Li2TaVN4 in C2/m, no. 12 by PBE -> V/N 10 Å³/atom
Zn2SnGeO6 in R3 by SevenNet-0 (machine-learned potential) -> V/N 11 Å³/atom
Sr6Ru2ZnO12 in C2/m, no. 12, -2.4% equibiaxial strain in (001) by PET-OMAD-S+D3(BJ) (machine-learned potential) -> V/N 13 Å³/atom
Eu2BN2I in P21/m by PBE+U -> V/N 24 Å³/atom